{"compound": "CuPt-ordered GaP0.5As0.5", "method": "DFT-PBEsol", "atomic volume [A^3/atom]": 21.3}